compound & system & method & remark & log10 of the uptake rate on Ru(0001) over that on Al2O3 (150 °C) \\
\hline
bare Ru(0001) vs. a-Al$_2$O$_3$ (7.2 OH/nm²) & initial uptake of trimethylaluminium after the inhibitor aniline (100 Pa; a layer with a one-molecule gap in each cell wherever it stays), precursor partial pressure 10 Pa & transition-state theory on r2SCAN+rVV10 (no better than guessing on published processes) & this method missed its lab check on sticking probabilities; first steps on ideal surfaces, not a film's selectivity; one patch of a glass that a learned potential made; the slab has a lower form; this approach missed its lab check on selectivity; uptake on Ru(0001) may be too high & 0.0 \\